{"compound": "(110) InRh2Fe surface", "space_group": "Fm-3m", "system": "6.5 Å thick film", "method": "r2SCAN", "net moment [μB per atom]": 1.14}
{"compound": "V5MoFe4", "space_group": "P4/mmm", "method": "r2SCAN", "remark": "doubtful", "net moment [μB per atom]": 0.30}
{"compound": "D019 Co3W", "method": "LAK", "net moment [μB per atom]": 0.51}
{"compound": "NiCo5V2", "space_group": "I4/mmm", "method": "BEEF-vdW", "remark": "doubtful", "net moment [μB per atom]": 0.31}
{"compound": "(100) CoTaZrSi2 surface", "space_group": "I-4m2", "system": "5.7 Å thick film", "method": "HSE06", "net moment [μB per atom]": 0.13}
{"compound": "(100) PdV surface", "space_group": "Pnma", "system": "13.8 Å thick film", "method": "HSE06", "net moment [μB per atom]": 1.14}
{"compound": "(110) GaFeMn2 surface", "space_group": "Fm-3m", "system": "6.1 Å thick film", "method": "HSE12", "net moment [μB per atom]": 2.60}
{"compound": "D019 TiCo3", "space_group": "P63/mmc", "system": "(10-10) surface, 8.7 Å film", "method": "r2SCAN", "remark": "doubtful", "net moment [μB per atom]": 0.89}
{"compound": "FrCrSe2", "space_group": "R-3m", "system": "(11-20) surface, 7.7 Å film", "method": "r2SCAN", "net moment [μB per atom]": 0.75}
{"compound": "PuGe3", "space_group": "Pm-3m", "method": "PBEsol", "remark": "not the ground state", "net moment [μB per atom]": 1.21}
{"compound": "Eu2H3Br", "space_group": "P-3m1", "method": "HSE06", "net moment [μB per atom]": 2.33}
{"compound": "Fe2SiGe", "space_group": "P21", "method": "LDA", "net moment [μB per atom]": 0.51, "observed": "FeSi0.5Ge0.5 (alloy, cubic FeSi type, P213): saturation moment per atom = 0.1 μB (polycrystal, 5 K, spontaneous moment, SQUID magnetometry)"}
{"compound": "MoCoGa", "space_group": "I4mm", "method": "HSE06", "net moment [μB per atom]": 0.50}
{"compound": "Ni2Fe7", "system": "(0001) thin film, ~7 Å thick ({111} of the parent cubic lattice), outermost Fe replaced by Ru", "method": "LDA", "net moment [μB per atom]": 1.15}
{"compound": "Mn2TiSe4", "space_group": "P-1", "method": "r2SCAN", "net moment [μB per atom]": 1.43}
{"compound": "NiPdCo2", "space_group": "P-6m2", "method": "r2SCAN", "net moment [μB per atom]": 1.23}
{"compound": "NbRuCo", "space_group": "P63/mmc", "system": "(10-10) surface, 14.5 Å film", "method": "PBEsol", "net moment [μB per atom]": 0.05}
{"compound": "(100) CrNa3O4 surface", "space_group": "I-42m", "system": "7.5 Å thick film", "method": "r2SCAN", "net moment [μB per atom]": 0.12}
{"compound": "Mn4Fe2PbSi", "space_group": "P-4m2", "method": "r2SCAN", "net moment [μB per atom]": 1.94}
{"compound": "(001) Ga4Fe4Y3 surface", "space_group": "I-43m", "system": "3.6 Å thick film", "method": "PBEsol", "net moment [μB per atom]": 0.70}
{"compound": "Ce2GeCl2", "space_group": "P-3m1", "method": "rev-vdW-DF2+SOC", "net moment [μB per atom]": 0.35}
{"compound": "Ni2Pd3Fe", "space_group": "P2/m", "method": "HSE06", "remark": "doubtful: it relaxed to a cell whose proportions differ from the given one's by over 8%", "net moment [μB per atom]": 1.04}
{"compound": "(010) MnZrGe surface", "space_group": "Pnma", "system": "7.4 Å thick film", "method": "rev-vdW-DF2", "net moment [μB per atom]": 0.68}
{"compound": "(11-20) CoRh4 surface", "space_group": "R-3m", "system": "5.3 Å thick film", "method": "r2SCAN", "net moment [μB per atom]": 1.33}
{"compound": "(010) RuBa2O2Se2 surface", "space_group": "C2/m", "system": "8.0 Å thick film", "method": "HSE12s", "net moment [μB per atom]": 0.29}
{"compound": "(11-20) CrVTaC2 surface", "space_group": "R3m", "system": "5.9 Å thick film", "method": "HISS", "net moment [μB per atom]": 0.56}
{"compound": "Cd4FeOTe2Se2", "space_group": "C2", "method": "r2SCAN", "net moment [μB per atom]": 0.40}
{"compound": "(11-20) ULi2N2 surface", "space_group": "P-3m1", "system": "8.6 Å thick film", "method": "LDA", "net moment [μB per atom]": 0.32}
{"compound": "NiFe2", "space_group": "Pnma", "method": "BLYP", "net moment [μB per atom]": 1.96}
{"compound": "(110) Pt5Fe4 surface", "space_group": "I4/mmm", "system": "22.7 Å thick film", "method": "r2SCAN", "net moment [μB per atom]": 1.67}
{"compound": "CoTeO3", "space_group": "Pnma", "system": "(001) surface, 7.9 Å film", "method": "r2SCAN", "remark": "not the ground state", "net moment [μB per atom]": 0.60}
{"compound": "(100) ZrMnS3 surface", "space_group": "P2_1/m", "system": "13.9 Å thick film", "method": "HSE03", "net moment [μB per atom]": 0.96}